Calculated properties

## Rb2Nb3Tc3Te6 (space group P-6)
GGA-PBEsol results
density: 6.50 g/cm³

## Y2Pd2In (space group P4/mbm)
GGA-PBE results
bulk modulus: 85 GPa

## Eu2SiO3S (space group C2/m)
r2SCAN+rVV10 results
energy of formation: -2.92 eV per atom

## KLaTe2 (space group Fd-3m)
GGA-PBE results
energy of formation: -1.49 eV per atom

## ordered NbI1.5Br2.5 (space group Cm)
r2SCAN+rVV10 results
net moment: 0.00 μB per atom

## Na3MgSbTe (space group R3m)
r2SCAN+rVV10 results
theoretical band gap: 1.66 eV

## Cs6CdP2Te (space group R-3m)
GGA-PBE results
net moment: 0.00 μB per atom

## YHf4TaGa4 (space group P4/m)
r²SCAN results
density: 10.75 g/cm³
energy above competing phases: 116 meV/atom
cohesive energy: 5.33 eV/atom
states at Fermi level: 0.70 per eV per atom